Calculated properties

According to B2GP-PLYP-D3(BJ)//ωB97X-D3(BJ), Cl⁻ formation from gaseous InH₂Cl by electron-induced ion-pair dissociation, leaving InH₂⁺ (remark: not checked against measurements) has a thermodynamic threshold energy at 0 K of 7.31 eV.

At the rev-vdW-DF2 level, the band of the skeletal bend at S bonded to C and two Hf (mixed with the skeletal bend at Hf bonded to six O and S; skeletal bend at CH2 bonded to C and S; one mode per cell) at the reacting site after the step OH* + EtSH → SEt* + H2O on hydroxylated monoclinic HfO2(-111), with 2.3 terminal OH and 2.3 bridging OH per nm² (1.3 nm² cell) (remark: such values missed their lab check in r2SCAN+rVV10; the product may have lower forms) shows a harmonic vibrational wavenumber ν̃ of 361 cm⁻¹.

At the BEEF-vdW on rescaled rev-vdW-DF2 geometries level, subsurface interstitial N under the Si-terminated hexagonal MoSi2(10-11) surface (1.4 N atoms/nm², most stable site 2.15 to 4.3 Å deep) (remark: the same calculation in rev-vdW-DF2 missed its lab check on pure metals) shows a ΔE_abs for NH₃(g) → N(abs) + 3/2 H₂(g) (negative if exothermic) of 3.05 eV and an energy relative to the N adatom of 2.60 eV.

According to r²SCAN, the (101̄0) inversion domain boundary with the IDB* structure in InN [P6₃mc] (in-plane biaxial strain of +2% (positive = tensile)) has a normal displacement across the fault (positive for expansion) of 0.046 Å.

According to r2SCAN+rVV10, a polar o-phase (Pca21) ZrO₂ (111) film with 2 layers of metal ions and vacuum on both sides (polar c axis, OH⁻ groups added to the positive face and H⁺ ions to the negative face, 1 of each per 46 Å² surface cell) (remark: not checked against measurements) has a mean bond distance from O to its 2 nearest-neighbor cations at the surface the polarization points away from of 2.01 Å, an average Bader charge of O bonded to 2 cations at the negative polar face of -1.28 e, a mean bond distance from O to its 3 nearest-neighbor cations at the surface the polarization points away from of 2.16 Å, an average Bader charge of O bonded to 3 cations at the negative polar face of -1.34 e, a mean bond distance from O to its 4 nearest-neighbor cations at the surface the polarization points away from of 2.19 Å and an average Bader charge of O bonded to 4 cations at the negative polar face of -1.33 e.

At the r2SCAN+rVV10//rev-vdW-DF2 level, Si(CH₃)₃* → Si(CH₃)₂* + CH₃* on Ru(0001) (remark: the same calculation in rev-vdW-DF2 missed its lab check) shows a barrier height from the adsorbed reactant to the transition state of 0.16 eV.

According to HSE06 (partly with r2SCAN force constants) + T-matrix and Boltzmann transport, substitutional Se (Se_Si) in Si (charge state +1, 1 unpaired electron, free-carrier scattering neglected, defect concentration 1 × 10²⁰ cm⁻³) (remark: the same calculation in r2SCAN missed its lab check on dopants that give free carriers; leaves out scattering by the defect's spin or reorientation; from a small supercell, whose images affect the defect strongly) has a mean phonon-defect scattering rate τ⁻¹ at 1 THz from the force-constant perturbation V_K alone of 0.22 ns⁻¹, a mean phonon-defect scattering rate τ⁻¹ at 1.5 THz from the force-constant perturbation V_K alone of 1.3 ns⁻¹, a mean phonon-defect scattering rate τ⁻¹ at 2 THz from the force-constant perturbation V_K alone of 5.2 ns⁻¹, a mean phonon-defect scattering rate τ⁻¹ at 3 THz from the force-constant perturbation V_K alone of 78 ns⁻¹, a mean phonon-defect scattering rate τ⁻¹ at 4 THz from the force-constant perturbation V_K alone of 110 ns⁻¹ and a mean phonon-defect scattering rate τ⁻¹ at 6 THz from the force-constant perturbation V_K alone of 62 ns⁻¹.

According to r2SCAN+rVV10, pseudomorphic Os on bare TiN(100) (3 monolayers) has a work function, φ of 5.06 eV, a shortest interfacial bond length to substrate N of 2.01 Å, a Bader partial charge per atom in the first layer of -0.19 e, a magnitude of the topmost atomic layer's Hirshfeld magnetic moment per atom (spin only) of 0.97 μB and an E_d − E_F of the surface layer of -1.41 eV.

According to binary-encounter-Bethe (BEB) theory on Hartree-Fock orbitals with an ωB97M-V threshold, gaseous Ru(C6H6)(cod) (name: (benzene)(1,5-cyclooctadiene)ruthenium) (remark: not checked against measurements; Hartree-Fock's electronic state may differ from DFT's) has a total cross section for ionization by electron impact at 8 eV of 0.346 Å², a total cross section for ionization by electron impact at 10 eV of 1.45 Å², a total cross section for ionization by electron impact at 12 eV of 3.42 Å², a total cross section for ionization by electron impact at 15 eV of 7.50 Å², a total cross section for ionization by electron impact at 20 eV of 15.4 Å² and a total cross section for ionization by electron impact at 30 eV of 27.1 Å².

According to rev-vdW-DF2//r2SCAN+rVV10, the reaction Be (adatom) + In (top layer) → Be (top layer) + In (adatom) (an adatom's exchange into the top layer) on clean InN (112̄0) (1.40 nm² surface cell) (remark: not checked against measurements) has a reaction energy, E(products) − E(reactants) of -2.01 eV and a reaction energy to the product, at the best site found of -2.30 eV.

At the PBEsol level, N at the asymmetric 52.2° grain boundary (3 -4 0)/(2 -11 10) (Σ75) in CsCl-type NiAl (lowest arrangement found, 3.25 solute atoms per nm²) (remark: not checked against measurements; may depend on the cell's size) shows a mean segregation energy per solute atom (segregated state minus most stable site in bulk NiAl) of -1.59 eV.

At the rev-vdW-DF2 level, the reaction AlClI3* → AlClI2* + I* on Al/Ir-terminated IrAl(110) (remark: this method missed its lab check; a bond is so stretched that an adsorbate may be little more than its pieces; the saddle has no imaginary mode on a rigid slab; further bonds break past the saddle) shows a barrier height from the adsorbed reactant to the transition state of 0.02 eV.

At the PBE0-D3(BJ)//ωB97X-D3(BJ) level, the gas-phase dissociative electron attachment e⁻ + Mn(MeCp)(CO)3 → Mn(CO)3⁻ + MeCp (remark: not checked against measurements; the double hybrid and the other functionals disagree; a ground state's spin is unsure) shows a thermodynamic threshold energy at 0 K of 3.05 eV.

According to r²SCAN, an O atom (bonded to 4 Zn; 3.14 Å from the defect) at interstitial H (charge -1; as a hydroxyl; nearest metals Zn at 2.3 Å, Zn at 2.4 Å, Zn at 2.5 Å, Zn at 2.7 Å and Zn at 2.9 Å) in amorphous In-Zn oxide (In:Zn = 1:3) (remark: such values missed their lab check; a learned potential made the glass; it may ionize in a larger cell; metals trap two of the electrons, and in HSE06 such forms are almost never as stable as charge +1; includes a lasting rearrangement of the glass) has a ¹⁷O C_Q of -3.23 MHz and a η (EFG) of 0.27.

According to DLPNO-CCSD(T)/CBS//B3LYP-D4 plus ωB97M-V/SMD solvation, the wet-etch step in which aqueous OH⁻ breaks the Si-O bond of the SiO₂ cluster model Si(OH)₃-OSi(OH)₃ (no further explicit waters, etchant at 1 mol/L, associative path) (remark: this method missed its lab check; with so few waters the separated reactants lie too high, so the etchant seems too reactive) has a ΔG of the reactant complex vs. separated reactants (25 °C) of -64.8 kJ/mol, a ΔG‡(TS1) vs. separated reactants (Si–O formation + H transfer, 25 °C) of -23.5 kJ/mol, a G_rel of the intermediate (adduct, 25 °C, separated reactants as reference) of -51.9 kJ/mol, a Gibbs free energy change ΔG on going from the separated reactants to the second TS (Si–O scission) at 25 °C of -29.5 kJ/mol and a product-complex free energy at 25 °C, referenced to the free reactants of -52.1 kJ/mol.

According to r²SCAN, an O atom (bonded to 1 In and 3 Ga; to 1 In and 2 Ga without the defect; 2.47 Å from the defect) at interstitial H (charge -1; as H on metal; nearest metals In at 1.9 Å, In at 1.9 Å, Ga at 2.7 Å, Ga at 2.8 Å and Ga at 3.3 Å) in amorphous In-Ga oxide (In:Ga = 1:2) (remark: such values missed their lab check; a learned potential made the glass; usually not the lowest form at this charge) has a ¹⁷O C_Q of 2.67 MHz and a η (EFG) of 0.80.